an O vacancy near the interface of amorphous HfO2 on amorphous InGaZn4O7 (6.6 Å into the amorphous InGaZn4O7 from interface 2, total charge 0, reaction: the O vacancy + H2 → 2 H on its cations) was studied in r2SCAN meta-GGA (remark: one path at one site in one model; only H's modes are counted; not checked against measurements), where its ZPE correction to the forward barrier (H) equals -0.131 eV, its zero-point vibrational energy (ZPVE) correction to the forward barrier height, deuterium case equals -0.092 eV, its ΔE_ZPE,rev (H) equals -0.103 eV, its ΔZPE‡_rev (D) equals -0.073 eV, its ZPE correction to the reaction energy (H) equals -0.028 eV and its zero-point energy correction to the reaction energy, with deuterium equals -0.020 eV.
an O vacancy near the monoclinic-HfO2(001)/amorphous-SiO2 interface (0.5 Å into the monoclinic HfO2 from interface 2, total charge +1, reaction: H in the O vacancy → the vacancy + H on a nearby anion) was studied in r2SCAN meta-GGA (remark: one path at one site in one model; only H's modes are counted; not checked against measurements), where its ZPE correction to the forward barrier (H) equals -0.073 eV, its zero-point vibrational energy (ZPVE) correction to the forward barrier height, deuterium case equals -0.051 eV, its ΔE_ZPE,rev (H) equals -0.140 eV, its ΔZPE‡_rev (D) equals -0.099 eV, its ZPE correction to the reaction energy (H) equals 0.067 eV and its zero-point energy correction to the reaction energy, with deuterium equals 0.047 eV.
an O vacancy near the interface of amorphous Al2O3 on amorphous InGa3Zn2O8 (1.9 Å into the amorphous Al2O3 from interface 2, total charge +2, reaction: H in the O vacancy + H on a nearby anion → the vacancy + H2) was studied in r2SCAN meta-GGA (remark: one path at one site in one model; only H's modes are counted; not checked against measurements), where its ZPE correction to the forward barrier (H) equals -0.082 eV, its zero-point vibrational energy (ZPVE) correction to the forward barrier height, deuterium case equals -0.058 eV, its ΔE_ZPE,rev (H) equals 0.044 eV, its ΔZPE‡_rev (D) equals 0.031 eV, its ZPE correction to the reaction energy (H) equals -0.127 eV and its zero-point energy correction to the reaction energy, with deuterium equals -0.090 eV.
a near-interface Si dangling bond with three Si neighbours in HfO2/SiO2/Si(001) (0.4 Å into the Si from interface 1, the upper (001) face of Si against SiO2, total charge 0, reaction: Si-H → bare Si + H in a nearby bond) was studied in r2SCAN meta-GGA (remark: one path at one site in one model; the products have a lower arrangement; only H's modes are counted; the same calculation in HSE06 missed its lab check), where its ZPE correction to the forward barrier (H) equals -0.057 eV, its zero-point vibrational energy (ZPVE) correction to the forward barrier height, deuterium case equals -0.040 eV, its ΔE_ZPE,rev (H) equals -0.069 eV, its ΔZPE‡_rev (D) equals -0.048 eV, its ZPE correction to the reaction energy (H) equals 0.012 eV and its zero-point energy correction to the reaction energy, with deuterium equals 0.008 eV.
Within r2SCAN meta-GGA, vacant N site near the boundary between Al2O3 and GaN(0001) (4.1 Å into the GaN from interface 1, the Ga face, (0001), of GaN against Al2O3, total charge +1, reaction: the N vacancy + H2 → 2 H on its cations) (remark: one path at one site in one model; the H2 is bound to the site; only H's modes are counted; not checked against measurements) is found to have a ZPE correction to the forward barrier (H) of -0.075 eV, a zero-point vibrational energy (ZPVE) correction to the forward barrier height, deuterium case of -0.053 eV, a ΔE_ZPE,rev (H) of -0.017 eV, a ΔZPE‡_rev (D) of -0.012 eV, a ZPE correction to the reaction energy (H) of -0.059 eV and a zero-point energy correction to the reaction energy, with deuterium of -0.042 eV.
the near-interface arsenic dangling bond (backed by two gallium atoms and one aluminum atom) in a stack of Al2O3 on arsenic-terminated GaAs(001) (1.0 Å into the GaAs from interface 2, the lower As-terminated (001) face of GaAs against Al2O3, total charge 0, reaction: As• + H2O → As-OH + H) was studied in r2SCAN meta-GGA (remark: one path at one site in one model; the released atom ends up bonded, not free; an end point may not be fully relaxed; more than one step, with one saddle converged; the path dips below its start; the reactants have a lower arrangement; the products have a lower arrangement; only H's modes are counted; not checked against measurements), where its ZPE correction to the forward barrier (H) equals -0.213 eV, its zero-point vibrational energy (ZPVE) correction to the forward barrier height, deuterium case equals -0.151 eV, its ΔE_ZPE,rev (H) equals -0.031 eV, its ΔZPE‡_rev (D) equals -0.022 eV, its ZPE correction to the reaction energy (H) equals -0.182 eV and its zero-point energy correction to the reaction energy, with deuterium equals -0.129 eV.
Within r2SCAN meta-GGA, an O vacancy near the interface of amorphous HfO2 on amorphous In2O3 (6.5 Å into the amorphous In2O3 from interface 1, total charge 0, reaction: the O vacancy + H2 → 2 H on its cations) (remark: one path at one site in one model; more than one step, with one saddle converged; only H's modes are counted; not checked against measurements) is found to have a ZPE correction to the forward barrier (H) of -0.137 eV, a zero-point vibrational energy (ZPVE) correction to the forward barrier height, deuterium case of -0.097 eV, a ΔE_ZPE,rev (H) of -0.096 eV, a ΔZPE‡_rev (D) of -0.068 eV, a ZPE correction to the reaction energy (H) of -0.041 eV and a zero-point energy correction to the reaction energy, with deuterium of -0.029 eV.
oxygen atom at a regular site near the amorphous Al2O3/amorphous In3GaZn2O8 interface (6.8 Å into the amorphous In3GaZn2O8 from interface 1, total charge +1, reaction: O-H → H on another O, sought towards the channel's middle) was studied in r2SCAN meta-GGA (remark: one path at one site in one model; the start is hardly a minimum; the products have a lower arrangement; only H's modes are counted, with one too many at the saddle; not checked against measurements), where its ZPE correction to the forward barrier (H) equals -0.058 eV, its zero-point vibrational energy (ZPVE) correction to the forward barrier height, deuterium case equals -0.041 eV, its ΔE_ZPE,rev (H) equals -0.083 eV, its ΔZPE‡_rev (D) equals -0.059 eV, its ZPE correction to the reaction energy (H) equals 0.025 eV and its zero-point energy correction to the reaction energy, with deuterium equals 0.018 eV.